At the DFT (PBEsol) level, a neutral Mg vacancy (site 1 of 2) in Mg2CdZnO4 in P4/mmm (32-atom cell) (remark: doubtful: the moment doesn't fit the electron count, so bands are partly filled on this k-mesh) shows a total spin moment per cell of 1.441 Bohr magnetons and a maximum local spin moment of 0.170 Bohr magnetons.

At the PBEsol+SOC level, tetragonal Gd1 Ir2 Si2 (1 0 0) in I4/mmm (d_slab = 4.0 Å) (remark: not the ground state) shows a surface energy σ of 2.22 J/m^2.

At the DFT (r2SCAN) level, orthorhombic Ag2 Ge1 S4 Sr1 (1 1 0) in Pmn21 (d_slab = 10.6 Å) shows an EA of 3.19 eV.

According to DFT (r2SCAN), a neutral N interstitial in Ti4C3O in R-3m (32-atom cell) has an electronic density of states near the Fermi level (within about 0.4 eV) of 0.314 states/eV per atom.

According to DFT (PBEsol), the (010) surface of Au2Ag7Ga2 in C2/m (12.0 Å film) has a WF of 4.59 eV.

At the SevenNet-0 (machine-learned potential) level, Fe incorporated on the Co sublattice (12-fold site) in antiperovskite tetracobalt nitride (1 in every 32 substituted) shows a ΔE_sub of -0.54 eV.

At the DFT (r2SCAN) level, hexagonal beryllium oxide (0001) in P63/m (d_slab = 4.1 Å) shows a surface energy σ of 1.37 J/m^2.

At the hybrid DFT (HSE06) level, neutral C at an interstitial site in orthorhombic Mo12 Pt1 Si3 in Pmmm (32-atom cell, chemical potentials of the pure elements) (remark: doubtful: it includes the strain energy of another functional's geometry) shows a defect formation energy of 2.80 eV.

According to hybrid DFT (HSE06), tetragonal Ag1 Co2 Cu1 (1 0 0) in I4/mmm (d_slab = 7.1 Å) (remark: doubtful: the cells may be in different spin or electronic states, so their differences needn't come from the stated change) has a maximum local spin moment of 2.304 Bohr magnetons.

According to DFT (PBEsol), a neutral Mo antisite on the S site (next to 2 Mo and 1 W) in a sheet of Mo1 S6 W1 Zr1 (cell size N_atoms = 27) (remark: doubtful) has a WF of 5.66 eV.

At the DFT (PBEsol) level, a neutral As vacancy defect (site 2 of 5) in trigonal Al5 As5 Ga1 Sb1 in P3m1 (48-atom cell, chemical potentials of the pure elements) (remark: doubtful) shows a defect formation energy of 2.70 eV.

According to BEEF-vdW, a neutral Y vacancy defect (next to 1 Au and 2 Ge) in tetragonal Au1 Ge5 Y8 in I-4 (cell size N_atoms = 28) has an electronic density of states near the Fermi level (within about 0.4 eV) of 0.565 states/eV per atom.

According to PET-MAD-S 1.6 (machine-learned potential), Ti substituting for Zr in Zr4AuAs in P4/mcc (1 in 16) has a ΔE_sub of 0.48 eV.

At the DFT (PBEsol) level, the (100) surface of Ba3LaO4 in I4/mmm (8.0 Å film) shows a WF of 2.21 eV.

According to PBEsol+SOC, the (10-11) surface of Li6UO6 in R-3m (15.5 Å film) has an ionization potential of 4.38 eV.

According to MACE-MPA-0 (machine-learned potential), the (100) surface of Co4Ni in C2/m (7.1 Å film) has a surface energy σ of 2.49 J/m^2.

According to TASK, a sheet of Sb6SeTe8 in C2/m (2 layers) has a calculated electronic band gap of 0.86 eV.

According to PET-MAD-S 1.6 (machine-learned potential), MgGePAs in I212121 has a Debye temperature from elastic constants of 336.1 K.

According to sX-LDA, orthorhombic Bi1 Sb1 Sc2 (0 1 0) in Pbcm (d_slab = 3.6 Å) has a calculated electronic band gap of 0.48 eV.

According to DFT (PBEsol), the (001) surface of PdNi in C2/m (17.3 Å film) has an average nearest-neighbor distance ⟨d_NN⟩ of 2.503 Å, a film thickness measured between the outermost atomic centers of 15.80 Å and a separation of the closest pair of atoms of 2.453 Å.

At the DFT-LDA level, tetragonal C4 Nb4 Ti1 (0 0 1) in I4/m (d_slab = 8.9 Å) (remark: doubtful: it includes the strain energy of another functional's geometry) shows a surface energy σ of 2.16 J/m^2.

At the DFT (r2SCAN) level, orthorhombic Hf2 O8 Ti1 W1 in Imm2 (remark: doubtful) shows a net magnetization of 0.17 Bohr magnetons per atom.

At the r²SCAN+rVV10 level, Y incorporated on the Nb sublattice in ferroelectric lithium niobate (1 in every 8 substituted) shows a total spin moment per cell of 2 Bohr magnetons and a maximum local spin moment of 0.739 Bohr magnetons.

According to r²SCAN+D3(BJ), a neutral Cl-on-I antisite (site 1 of 2) in Ti2Cl3I3 in Amm2 (32-atom cell) has an electronic density of states near the Fermi level (within about 0.4 eV) of 0.433 states/eV per atom, a total spin moment per cell of 0.001 Bohr magnetons and a maximum local spin moment of 0.004 Bohr magnetons.